r²SCAN+rVV10 gives a nanosheet of CdI2-type CoBr2 (1-layer-thick film) a cleavage energy of 0.23 J/m2.
PET-OMAD-S (machine-learned potential) predicts that Sr2PdGa10 (I4/mmm) has a formation energy of -0.45 eV/atom.
r2SCAN meta-GGA predicts that Ba4CaTe5 (R-3m) has a formation energy of -2.06 eV/atom.
HSE06 hybrid DFT gives a Se substitutional on As (next to 2 Ga and 2 In) in InGa5P4As2 (Pm) (1/4 substitution) (remark: doubtful: the k-mesh, or the interpolation on it, may be too coarse) a theoretical widest gap near the Fermi level of 1.615 eV.
r2SCAN meta-GGA gives the (100) facet of BaS3 (Aea2) (thickness t = 10.3 Å) an electron affinity of 3.04 eV.
optB88-vdW gives the neutral O vacancy (site 2 of 2) in Y2MnSnO6 (R3) (40-site supercell) a net spin moment of the cell of 20 μB and a largest spin moment on one atom of 4.492 μB.
DFT (PBEsol) predicts that the (110) facet of SrCuGe (I41md) (thickness t = 4.6 Å) has a density of states within about 0.2 eV of the Fermi level of 0.463 states/eV per atom.
PBEsol+SOC gives the (100) facet of USbSe (P4/nmm) (thickness t = 4.1 Å) a work function of 4.30 eV.
HSE06 hybrid DFT gives the (11-20) facet of Hf6InN (R-3) (thickness t = 12.6 Å) a density of states within about 0.2 eV of the Fermi level of 0.617 states/eV per atom.
r2SCAN meta-GGA gives a Hg substitutional on Cd (next to 4 Te) in Mg2Cd2SeTe3 (R3m) (1/8 substitution) a lattice constant a of 4.533 Å, a lattice constant c of 44.18 Å, a mean distance from the doped site to its 4 nearest neighbours of 2.829 Å and a change in volume per atom of 0.057 %.
vdW-DF3-opt1 predicts that ZrS2 (R-3m) has a hole mass (harmonic mean over directions) of 0.711 m_e.
HSE06 hybrid DFT gives a neutral Rh antisite on the Zr site in MgZrRhZn (F-43m) (32-atom supercell, referenced to the pure elements) (remark: doubtful: it includes the strain energy of another functional's geometry) a formation energy of 0.49 eV.
HISS gives the (001) surface of MgTi4N5 (Immm) (22.4 Å film) (remark: doubtful: it includes the strain energy of another functional's geometry) a surface energy of 3.26 J/m2.
r2SCAN meta-GGA gives the (11-20) facet of ordered Hg0.5Mg0.5Te (R3m) (thickness t = 9.2 Å) a theoretical band gap of 1.63 eV.
r²SCAN+D3(BJ)-ATM gives Cs2K2OsO4 (C2/m) a largest spin moment on one atom of 0.955 μB.
TM gives γ-CsPbCl3 a theoretical widest gap near the Fermi level of 2.467 eV and a theoretical gap between filled and empty levels of 2.467 eV.
MACE-MPA-0 (machine-learned potential) gives the neutral Cu vacancy in Ba2PdCuAl6 (R-3m) (40-atom supercell, referenced to the pure elements) a formation energy of 1.35 eV.
HSE12 predicts that AgSnSiSe4 (C2) has a volume of 29.4 Å³/atom.
TM predicts that the (10-10) facet of Ca3Mg3In2 (P-62m) (thickness t = 6.9 Å) (remark: doubtful) has a density of states within about 0.2 eV of the Fermi level of 0.809 states/eV per atom.
HISS+SOC gives the (010) facet of SrCuBiSe3 (P21/m) (thickness t = 6.1 Å) an ionization energy of 5.16 eV.
r²SCAN+SOC gives beta-WB (Cmcm) a density of states within about 0.4 eV of the Fermi level of 0.357 states/eV per atom.
AM05 predicts that the neutral Si vacancy in Lu2Si2O7 (P41212) (44-site supercell) has a net spin moment of the cell of 1.999 μB and a largest spin moment on one atom of 0.720 μB.
r²SCAN+SOC predicts that a Zn substitutional on Sn in LaIrSn (P31m) (1/9 substitution) (remark: doubtful: it includes the strain energy of another functional's geometry) has a substitution energy of 1.03 eV.
HISS gives the (100) facet of In3Al2AsSb4 (C2) (thickness t = 9.9 Å) an electron affinity of 3.86 eV.